Simulation summary

When a bilayer of α-In2Se3-type In2S3 (fourfold side up) on α-In2Se3-type In2S3 (fourfold side down) sliding from AbBcA BaCcB to AbBcA CbAaC stacking (at -2% biaxial strain, sites lettered from the bottom, anions in capitals) is calculated with DFT (LDA) (remark: not checked against measurements), the 2D elastic tensor component C11 of one layer is 92.4 N/m and the 2D elastic tensor component C12 of one layer is 40.2 N/m.

We ran LDA on r2SCAN+rVV10 geometries on a theta-Al2O3 (001) slab model (space group C2/m, 6 cation layers, no substrate) (indexing cell 11.8 × 2.9 × 5.6 Å, surface cell 2×1, H2O coverage per face: 5 per 34 Å²) (remark: the same calculation in r2SCAN+rVV10 missed its lab check) and found that its average adsorption energy E_ads per H2O molecule, referenced to the clean slab (negative if favourable) is -1.718 eV.

We ran DFT-r2SCAN on Au self-diffusion along the Σ5 (001) twist grain boundary in fcc Au (remark: this method missed its lab check; may depend on the cell's width) and found that its activation energy in the easiest direction minus the bulk value is -0.51 eV.

We ran RPBE//rev-vdW-DF2 on the surface reaction Rh(CH2CHCH2)(CO)2_ads → Rh(CH2CHCH)(CO)2_ads + H_ads on Rh(211) with 7.5 × 10¹⁴ cm⁻² of preadsorbed CO (simulation cell of 1.07 nm² in the surface plane) (remark: the barrier may be too high, as the path starts above the reactants' lowest state; the layer rearranges into a higher form than its reference, and a lower one may exist; it binds differently on the clean surface) and found that its ΔΔE_TS (covered − clean, each vs. gas phase) is 3.67 eV.

We ran DFT-r2SCAN on a vacancy–calcium defect pair (V_Ga–Ca_Ga) in wurtzite gallium(III) nitride [P63mc, #186] (net spin moment: 1 μB for charge +1, 0 μB for charge 0) (remark: the same atoms are lower as another defect; such barriers missed their lab check, and real ones can be far lower) and found that its classical electron trapping barrier from configuration-coordinate potential energy curves, defect charge +1 before capture is 0.90 eV, its Marcus barrier height for electron trapping at the defect with charge +1 is 1.19 eV and its non-radiative hole-capture barrier by Marcus theory, starting from charge state 0 is 0.00 eV.

We ran r2SCAN ΔSCF on a tellurium-on-cadmium antisite defect in zinc-blende cadmium(II) telluride (charge 0, atom: Cd with 4 Te at 2.76 to 2.88 Å, 4.6 Å from the defect) (remark: such values missed their lab check, which had only other elements) and found that its Cd 3d core-electron binding energy shift (ΔCEBE) relative to the pristine lattice is -0.20 eV, its initial-state term of ΔEB(Cd 3d) (defective minus perfect crystal) is -0.19 eV and its final-state term of the Cd 3d CLS (referenced to the defect-free bulk) is -0.01 eV.

When polar orthorhombic (Pca21) ZrO2 with Ti on 12.5% of the cation sites ((111) film at 0% biaxial strain, one quasi-random Zr28Ti4O64 cell, uniform polarization reversal with the polar and spacer layers swapping roles) is calculated with r2SCAN+rVV10, the volume per cation site at the transition state is 33.51 Å^3 and the calculated energy gap (at the transition state) is 3.56 eV.

When a free-standing (211) film of 5 cation layers cut from antipolar orthorhombic (Pbca) HfO2 (indexed on a 10.0 × 5.2 × 5.0 Å cell, with 3 HF taken up on each face per 89 Å² cell) is calculated with r2SCAN+rVV10 (remark: not checked against measurements; sensitive to the arrangement of H), the abs. face-to-face vacuum-level offset is 0.00 eV and the Δ(E_vac − E_VBM) relative to the bare film (bulk VBM, mean of the two faces) is 0.44 eV.

We ran DFT-r2SCAN on Y at the Σ13 (510)[001] STGB in bcc Mo (solute on the Mo site 2.2 Å away from the interface plane, boundary area of 0.76 nm² per solute atom) (remark: this method missed its lab check) and found that its energy change on moving the solute from a substitutional site in bulk Mo to the segregation site is -0.87 eV.

When the polar Pca2₁ phase of ZrO2 with 12.5 cat.% Ce (biaxially strained (-2%) (111) film, single Zr28Ce4O64 SQS, coherent polarization reversal through the tetragonal structure) is calculated with r2SCAN+rVV10, the volume per cation site at the transition state is 34.34 Å^3 and the calculated energy gap (at the transition state) is 2.52 eV.

When one impact of a neutral 35 eV Ar atom on bare TiN(100) (incident along the normal, aimed at a point 0.1 Å from the middle of the widest gap between the top atoms, on a line that passes 1.40 Å from N at the top and 1.58 Å from N at the top, slab at 0 K, depths below the host's highest atom, negative above it) is calculated with r2SCAN molecular dynamics (remark: one trajectory, not a mean), the kinetic energy of the substrate at t = 1 fs is 0.00 eV, the kinetic energy of the substrate at t = 6 fs is 0.00 eV, the kinetic energy of the substrate at t = 11 fs is 0.00 eV, the kinetic energy of the substrate at t = 16.1 fs is 0.03 eV, the kinetic energy of the substrate at t = 21.4 fs is 0.69 eV and the kinetic energy of the substrate at t = 26.5 fs is 3.81 eV.

We ran ωB97M-V/SMD//B3LYP-D4 on the wet-etch step in which HF and H3O⁺ in water jointly break the Si-Ge bond of the SiGe cluster model SiH(GeH3)(OH)-GeH3 (reactants plus 3 explicit H2O, preformed etchant complex conc. 1 M, associative mechanism) (remark: this method missed its lab check; ωB97M-V's barriers for Ge and SiGe are far above those from measured etch rates) and found that its electronic part (gas phase) of the Gibbs activation barrier at 25 °C is 132.6 kJ/mol, its continuum solvation component of the Gibbs free energy barrier at 25 °C is -111.2 kJ/mol, its zero-point component ΔE_ZPE of the Gibbs activation energy at 25 °C is 13.8 kJ/mol, its thermal enthalpy term ΔH‡_therm of the Gibbs energy of activation at 25 °C is 0.0 kJ/mol and its entropy correction (-TΔS) to the Gibbs activation energy at 25 °C is 55.3 kJ/mol.

When an O atom (bonded to 2 In, 1 Ga and 1 Zn; 3.83 Å from the defect) at interstitial H (charge +1; as a hydroxyl; nearest metals Zn at 2.5 Å, In at 2.6 Å, Zn at 2.7 Å, Ga at 2.9 Å and Zn at 2.9 Å) in a-In–Ga–Zn–O with cation ratio In:Ga:Zn = 2:1:1 is calculated with HSE06 on r2SCAN geometries (remark: such values missed their lab check; a learned potential made the glass; includes a lasting rearrangement of the glass), the electric quadrupole coupling constant C_Q of the O-17 nucleus is -3.88 MHz.

We ran RPBE on adsorbed Mg cluster of size n = 6 on Ag(111) (without surface reaction) (remark: the same calculation in r2SCAN+rVV10 missed its lab check) and found that its flat-lying to heaped or upright conversion energy is 0.08 eV.

We ran RPBE on a Ga dangling bond (backed by two As and one O) near the interface of Al2O3 on cation-terminated In0.5Ga0.5As(001) (0.5 Å into the In0.5Ga0.5As from interface 2, the lower cation-terminated (001) face of In0.5Ga0.5As against Al2O3, total charge 0, reaction: among the atoms of Ga-H + H′2, a step that breaks In-H and H-H and forms Ga-H, In-O and H-H) (remark: one path at one site in one model; a more direct path may be much lower; the reactants have a lower arrangement; not checked against measurements) and found that its energy barrier from the initial state to the transition state is 0.36 eV.

We ran RPBE//rev-vdW-DF2 on the elementary step MoBr4* → MoBr3* + Br* on the Si termination of tetragonal MoSi2(112) at 8.1 nm⁻² Cl precoverage (simulation cell of 1.24 nm² in the surface plane) (remark: the layer has a lower arrangement that the search missed; the saddle has no imaginary mode on a rigid slab; the surface itself rearranges; the layer rearranges into a higher form than its reference, and a lower one may exist; may include a further rebuilding of the surface) and found that its transition-state level on the energy profile, with the gas-phase reactant as zero is 3.74 eV.

When an O atom (bonded to 2 In and 1 Ga; 3.98 Å from the defect) at an O vacancy holding one H (charge +1; as H on metal; the missing O was bonded to 2 In and 2 Ga; nearest metals Ga at 1.9 Å, In at 2.1 Å, In at 2.3 Å, Ga at 2.5 Å and Ga at 3.7 Å) in amorphous indium gallium oxide with an atomic In:Ga ratio of 1:2 is calculated with DFT-r2SCAN (remark: not checked against measurements; a learned potential made the glass; the structure isn't a minimum in HSE06; without the cell's charged background, about 0.2 eV higher per unit of positive charge; with the core hole its sign may differ), the initial-state ΔBE(O 1s) vs. the O mean in the defect-free film is -0.48 eV and the ΔEB(O 1s, initial state) with respect to the same site in the defect-free cell is -0.15 eV.

We ran r2SCAN ΔSCF on r2SCAN+rVV10 geometries on a surface Si atom (bonded to Si and 2 Ge, and to N of the adsorbate; 0.6 Å below the adsorbate-free surface's top heavy atom) beside intact adsorbed aniline on clean, dimerized Si0.5Ge0.5(100) with p(2x2) dimer buckling (surface coverage 0.82 nm⁻²) (remark: one random arrangement of the alloy) and found that its EB(Si 2p3/2) (adsorbate-free surface E_vac = 0, calibrated to one experimental line) is 104.84 eV, its Si 2p3/2 CLS relative to the substrate component is 0.63 eV, its Si 2p3/2 CLS in the initial-state approximation, relative to the substrate peak is 0.50 eV and its final-state component of the Si 2p3/2 CLS (referenced to the substrate line) is 0.13 eV.

When iridium on the titanium site in cubic strontium titanium oxide (growth conditions chosen to minimise the dopant's formation energy, chemical potentials of -0.79 eV (Ir) and -8.76 eV (Ti) referenced to the elements) is calculated with r2SCAN with HSE06 band edges (remark: not converged with the cell's size; not checked against measurements), the E_f(q = +3, EF = E_VBM) is -3.99 eV.

When the band of the N-H stretch of weakly hydrogen-bonded NH bonded to two Si (2 modes per cell) at the reacting site before the step Ru(chd)(CO)3 → Ru(chd)(CO)2* + CO (chd = 1,3-cyclohexadiene) on β-Si3N4(0001) with 6.0 NH2/nm² and 6.0 NH/nm² (lateral cell size 1.5 nm²) is calculated with DFT-PBEsol, the average length of the bonds undergoing the stretching vibration is 1.040 angstrom.

When the reaction Ru(cymene)(tmm)* → Ru(CH2C(CH)CH2)(cymene)* + H* on Ru(0001) precovered with 1.9 tmm per nm² (1.59 nm² cell, cymene: p-cymene, tmm: trimethylenemethane) is calculated with r2SCAN+rVV10//rev-vdW-DF2 (remark: the same calculation in rev-vdW-DF2 missed its lab check on clean surfaces' barriers; the barrier may be too low, as DFT didn't follow the whole path; the clean surface's value is doubtful; it binds differently on the clean surface), the ΔΔE_TS (covered − clean, each vs. gas phase) is 0.68 eV.

When H_i in a-In-Ga-Zn-O (In:Ga:Zn = 3:2:1) (structure 5, 174 atoms per cell) is calculated with HSE06 + transition-state theory with r2SCAN prefactors (remark: a learned potential made the glass; the activation energy is too high, to judge by measurements), the log10(D [cm²/s]) (q = +1, T = 100 °C) is -14.1.

We ran DFT-r2SCAN on Au at the Cu(111)‖3C-SiC(111) coincidence interface, SiC being Si-terminated (most open Cu site substituted (one solute per 0.72 nm²), 13:9 commensurate cells, misorientation 13.9°, SiC strains -1.4% and -1.4%) (remark: not checked against measurements; an idealized interface, with no sites tried inside the SiC) and found that its energy change on moving the solute from a substitutional site in bulk Cu to the segregation site is -0.10 eV.

When an F atom (bonded to Hf; one of 2 alike) of intact adsorbed HfF4 on (-111)-oriented monoclinic ZrO2 after surface hydroxylation (4.5 × 10¹⁴ OH/cm² in bridging sites) (surface coverage 0.75 nm⁻²) is calculated with HSE06 ΔSCF on r2SCAN+rVV10 geometries (remark: not checked against measurements; a bond of the surface opens), the F 1s binding energy shift relative to F bonded to Hf in gas-phase HfF4 is -3.07 eV.

We ran DFT-r2SCAN on an O atom (bonded to 1 In and 3 Zn; 3.07 Å from the defect) at an O vacancy (charge +2; the missing O was bonded to 1 In and 2 Zn; nearest metals Zn at 2.0 Å, Zn at 2.1 Å, In at 2.3 Å, Zn at 3.2 Å and In at 3.6 Å) in amorphous indium zinc oxide with an atomic In:Zn ratio of 5:1 (remark: such values missed their lab check; a learned potential made the glass) and found that its electric quadrupole coupling constant C_Q of the O-17 nucleus is -3.26 MHz and its η (EFG) is 0.29.

We ran optB88-vdW//rev-vdW-DF2 on the reaction Si3H8* → SiH3SiH2SiH2* + H* on Si-terminated CoSi2(111) precovered with 0.7 iPr-dad per nm² (1.49 nm² cell, iPr-dad: 1,4-diisopropyl-1,4-diazabutadiene) (remark: the same calculation in rev-vdW-DF2 missed its lab check on clean surfaces' barriers; an adsorbed state may be short-lived) and found that its reverse activation energy relative to the separately adsorbed products is 1.42 eV.

When tantalum disilicide [P6222, #180] (C40 crystal, stretched in the [10-10] direction, cell otherwise free to relax) is calculated with DFT-r2SCAN, the frequency of the softest non-translational phonon mode in a small supercell under 12.5% tensile strain (negative values denote imaginary modes) is 2.10 THz.

We ran r2SCAN+rVV10 on the band of the bend of CH bonded to two C and Ru (mixed with the C-C stretch of CH bonded to two C and Ru; the highest in wavenumber of 6 such; 2 modes per cell) at the reacting site after the step RuCp2 → Ru(C5H5)* + C5H5* on bare Ta(110) surface (lateral cell size 1.2 nm²) (remark: such values missed their lab check in r2SCAN+rVV10; the product may have lower forms) and found that its intensity-weighted mean harmonic frequency is 1445 cm-1 and its harmonic vibrational frequency upon H-to-D isotopic substitution is 1327 cm-1.

We ran PBE0-D3(BJ)//ωB97X-D3(BJ) on the gas-phase dissociative ionization e⁻ + Ti(NHMe)(NMe2)3 → Ti(NHMe)(NMe2)2 + NMe2⁺ (rearranged) + 2 e⁻ (remark: not checked against measurements) and found that its thermochemical threshold at 0 K is 9.10 eV.

We ran r2SCAN+rVV10 on the band of the bend of OH bonded to Hf and Si (mixed with the Si-O stretch of OH bonded to Si; bend of OH bonded to Si; the higher in wavenumber of 2 such; 2 modes per cell) at the reacting site before the step Hf-O-H* + SiCl4 → Hf-O-SiCl3* + HCl (earlier: HfCl4 binds at O-H and loses Cl as HCl, then H2O replaces the grafted group's Cl with OH, releasing HCl (three times)) on hydroxylated (101) face of α-cristobalite SiO2 with 4.9 OH nm⁻² present as single silanols (lateral cell size 1.6 nm²) (remark: not checked against measurements) and found that its infrared intensity per cell for polarization perpendicular to the surface is 17 km/mol.

We ran PBEsol on HSE06 geometries on a silicon–boron defect pair (Si_C–B_C) in 4H-carborundum [P63mc, #186] (polytype: 4H, charge: 0, electron spin: 1/2, sites: quasi-cubic C + quasi-cubic C, symmetry: ~C1) and found that its total boron spin population is 0.19 electrons, its total carbon spin population is 0.32 electrons and its total silicon spin population is 0.48 electrons.

When a vacancy–aluminum defect pair (V_Ga–Al_Ga) in indium gallium zinc oxide [P2/m, #10] (ordered cation arrangement, net magnetization 0 μB (q = -1), 1 μB (q = -2), local-minimum rather than ground-state structure for q = -1) is calculated with DFT-r2SCAN (remark: one charge is never the lowest (negative U); a lower electronic state was found; less sure for a partly filled level), the mass-weighted atomic displacement between the relaxed -1 and -2 charge states is 2.46 amu^½ Å and the maximum atomic displacement between charge states -1 and -2 is 0.16 angstrom.